DFT results

1. rhenium germanide (ReGe) (space group P213, #198): r2SCAN density of states within about 0.2 eV of the Fermi level 0.680 states/eV per atom
2. ZrNbMo intermetallic (space group P3m1, #156): r2SCAN density of states within about 0.2 eV of the Fermi level 0.985 states/eV per atom, mean Fermi velocity 4.223 10⁵ m/s, Drude plasma energy (mean over directions) 5.861 eV, Drude plasma energy (in the basal plane) 5.461 eV, Drude plasma energy (along c) 6.589 eV, resistivity times mean free path, ρλ (mean over directions) 7.948 10⁻¹⁶ Ω m²
3. magnesium lanthanum nitride (MgLa3N) (space group Pm-3m, #221), keeping the MgY3N lattice: TM density of states within about 0.2 eV of the Fermi level 0.762 states/eV per atom
4. MoRh2Al intermetallic (space group P4/mmm, #123): LDA density of states within about 0.2 eV of the Fermi level 0.371 states/eV per atom, mean Fermi velocity 5.319 10⁵ m/s
5. HfTiBS (space group P-3m1, #164): HISS density of states within about 0.2 eV of the Fermi level 0.340 states/eV per atom
6. NaCl-type GaTe, +6.75% shear, axes [001] and [110]: HISS density of states within about 0.2 eV of the Fermi level 0.368 states/eV per atom, mean Fermi velocity 11.72 10⁵ m/s, shear stress 0.781 GPa
7. Sc2PdCuAl4 intermetallic (space group Amm2, #38): optB86b-vdW density of states within about 0.2 eV of the Fermi level 0.324 states/eV per atom
8. HfRhIrSn intermetallic (space group F-43m, #216): r2SCAN density of states within about 0.2 eV of the Fermi level 0.727 states/eV per atom, mean Fermi velocity 3.736 10⁵ m/s, Drude plasma energy (mean over directions) 4.159 eV, resistivity times mean free path, ρλ (mean over directions) 11.87 10⁻¹⁶ Ω m²
9. barium titanium manganese selenide (Ba2TiMnSe6) (space group P-3m1, #164), +1.5% isotropic strain within the (0001) plane: PBEsol (remark: not the ground state) density of states within about 0.2 eV of the Fermi level 0.332 states/eV per atom, spin polarisation near the Fermi level -6.19 %, largest spin moment on one atom 2.690 μB, energy relative to the unstrained cell 2.984 meV/atom, mean in-plane stress, positive in tension 1.278 GPa
10. Z-phase TaCrN, under biaxial strain of +1% in the (100) plane, other dimensions fixed: HISS density of states within about 0.2 eV of the Fermi level 0.269 states/eV per atom, energy relative to the unstrained cell 5.277 meV/atom, mean in-plane stress, positive in tension 7.606 GPa
11. hafnium zirconium germanide (HfZrGe2) (space group R-3m, #166): WC density of states within about 0.2 eV of the Fermi level 0.260 states/eV per atom, mean Fermi velocity 4.805 10⁵ m/s
12. YCuTl5 intermetallic (space group P4/mmm, #123): WC density of states within about 0.2 eV of the Fermi level 0.534 states/eV per atom
13. hexagonal Ni3In: WC density of states within about 0.2 eV of the Fermi level 1.101 states/eV per atom, spin polarisation near the Fermi level -40.87 %, largest spin moment on one atom 0.187 μB
14. Mg2YCo2 intermetallic (space group I4/mmm, #139): optB88-vdW density of states within about 0.2 eV of the Fermi level 1.048 states/eV per atom, spin polarisation near the Fermi level -27.35 %, largest spin moment on one atom 0.146 μB
15. ScIn2 intermetallic (space group P6/mmm, #191): HSE06 density of states within about 0.2 eV of the Fermi level 0.394 states/eV per atom, mean Fermi velocity 5.819 10⁵ m/s
16. BaAu2ZnGa (space group I-4m2): PBEsol density of states within about 0.2 eV of the Fermi level 0.494 states/eV per atom, shear modulus (Hill average) 12.95 GPa, Young's modulus (Hill average) 36.61 GPa, elastic constant C11 93.84 GPa, elastic constant C12 54.84 GPa, elastic constant C13 64.29 GPa
17. lutetium sulfide (Lu4S) (space group R-3m, #166): PBEsol density of states within about 0.2 eV of the Fermi level 1.059 states/eV per atom, shear modulus (Hill average) 30.57 GPa, Young's modulus (Hill average) 77.74 GPa, elastic constant C11 102.0 GPa, elastic constant C12 40.30 GPa, elastic constant C13 23.54 GPa
18. RuCu4Al5 intermetallic (space group P4/mmm, #123): r2SCAN density of states within about 0.2 eV of the Fermi level 0.187 states/eV per atom
19. WRu2Zn intermetallic (space group Fm-3m, #225): LAK density of states within about 0.2 eV of the Fermi level 0.100 states/eV per atom
20. Ti4Mo3Cu intermetallic (space group Pmmm, #47): r²SCAN+rVV10 density of states within about 0.2 eV of the Fermi level 1.020 states/eV per atom
21. VPd3 (space group Pm-3m): MS1 density of states within about 0.2 eV of the Fermi level 0.985 states/eV per atom, mean Fermi velocity 2.491 10⁵ m/s, spin polarisation near the Fermi level 61.75 %, largest spin moment on one atom 1.541 μB
22. Ti2SSeTe2 (space group P3m1, #156), -3.6% isotropic strain within the (0001) plane: LDA density of states within about 0.2 eV of the Fermi level 0.519 states/eV per atom, energy relative to the unstrained cell 23.60 meV/atom, mean in-plane stress, positive in tension -4.954 GPa
23. barium lanthanum zirconium oxide (BaLaZr2O6) (space group P4/mmm, #123): vdW-DF-cx density of states within about 0.2 eV of the Fermi level 0.336 states/eV per atom
24. PtAg3 intermetallic (space group Pm-3m, #221), uniaxial strain ∥ [111]: +3%: PBEsol density of states within about 0.2 eV of the Fermi level 0.305 states/eV per atom, energy relative to the unstrained cell 6.727 meV/atom, uniaxial stress, positive in tension 4.746 GPa